{"compound": "aqueous cleavage of the Sb-O bond of Sb(OH)2-OSb(OH)2 (a cluster model of the native oxide of a III-V compound of Sb) by HCl", "system": "3 further explicit waters, etchant at 1 mol/L, its parts already together, associative path", "method": "B3LYP-D4/C-PCM", "remark": "this method missed its lab check", "Gibbs energy rise at 25 °C (between the two points that set ωB97M-V's barrier) [kJ/mol]": 27.7}
{"compound": "single Ni-for-Si substitution in the terminating Co/Si plane of CoSi(100)", "method": "RPBE on rescaled rev-vdW-DF2 geometries", "remark": "the same calculation in rev-vdW-DF2 missed its lab check on pure metals; the clean slab may be magnetic; magnetic, but relaxed without spin", "substitution energy (Ni taken from ferromagnetic solid Ni, Si returned to solid Si) [eV]": 1.61}
{"compound": "ionization equilibrium C₅H₉NO₄ ⇌ H⁺ + C₅H₈NO₄⁻ (aqueous)", "system": "ligand, in any protonation state: L-glutamate", "method": "LC-ωPBE-D3(BJ)/SMD//B3LYP-D4 with no outer waters and a literature proton hydration energy", "remark": "the same calculation in ωB97M-V/SMD missed its lab check; the method's mean absolute error on like measurements is 3.8 log units", "pKa at 25 °C": 6.1}
{"compound": "TaN", "space_group": "No. 187", "system": "WC-type structure, under a constant hydrostatic pressure of 4 GPa, in tension along [0001], other stresses relaxed, stress and strain counted from the hydrostatic state", "method": "r2SCAN meta-GGA", "remark": "past the first instability in r2SCAN", "volume change (at 17.5% tensile strain) [%]": 13.2, "volume change (at 20% tensile strain) [%]": 15.4, "volume change (at 22.5% tensile strain) [%]": 17.7, "volume change (at 25% tensile strain) [%]": 19.9, "volume change (at 27.5% tensile strain) [%]": 22.3, "volume change (at 30% tensile strain) [%]": 24.7}
{"compound": "amorphous In-Ga-Zn-O (In:Ga:Zn = 5:1:6)", "system": "O atom (bonded to 1 In, 1 Ga and 2 Zn; 3.50 Å from the defect) at an O vacancy (charge +2; the missing O was bonded to 1 In and 3 Zn; nearest metals Zn at 2.0 Å, In at 2.3 Å, Zn at 2.4 Å, Zn at 2.5 Å and In at 3.6 Å)", "method": "r2SCAN meta-GGA", "remark": "such values missed their lab check; a learned potential made the glass", "quadrupole coupling C_Q of ¹⁷O [MHz]": -3.48, "field-gradient asymmetry η": 0.34}
{"compound": "Os", "space_group": "No. 194", "system": "Oᵢ migration, in the fastest direction, along [001]", "method": "r2SCAN + harmonic transition-state theory", "remark": "this method missed its lab check on diffusivities; most of the impurity would be trapped at vacancies, so a measured diffusivity would be lower; reaching this path from the most stable site may cost more", "log10 of the diffusivity in m²/s (100 °C)": -27.7, "log10 of the diffusivity in m²/s (400 °C)": -18.2, "log10 of the diffusivity in m²/s (800 °C)": -13.9, "activation energy of diffusion (Arrhenius slope at 400 °C) [eV]": 1.57, "log10 of the diffusion prefactor D0 in m²/s (400 °C)": -6.5}
{"compound": "MoCl adsorbed on Mo(321) precovered with 7.2 Cl per nm²", "system": "1.11 nm² cell", "method": "RPBE//rev-vdW-DF2", "remark": "the same calculation in rev-vdW-DF2 missed its lab check on clean surfaces; the layer rearranges into a higher form than its reference, and a lower one may exist; an adsorbed state may be short-lived", "formation energy (against Mo(s), HCl(g) and H2(g)) [eV]": 0.72, "change in adsorption energy from the clean surface (positive if weaker) [eV]": 2.16}
{"compound": "polar dissociation of an isolated BH₂(PH₃) molecule to BH(PH₃)⁺ and H⁻ by electron impact", "method": "r2SCAN-D4//ωB97X-D3(BJ)", "remark": "not checked against measurements", "thermochemical threshold energy at 0 K [eV]": 10.61}